First-principles data

| Compound | System | Method | Remark | Log10 of the rate constant of the reaction from the adsorbed state in s⁻¹ (250 °C) |
|---|---|---|---|---|
| dried a-SiO2 with strained, exposed Si sites and 1.4 free OH/nm² | reaction O-H* + B2H6 → O-B2H5* + H2, 10 Pa gas pressure, 1.45 nm² cell | transition-state theory on HSE06-D3(BJ)//r2SCAN+rVV10 | r2SCAN+rVV10 missed its lab check on sticking probabilities; one patch of a glass that a learned potential made; other bonds change too; the slab has a lower form; with estimated vibrations | 0.2 |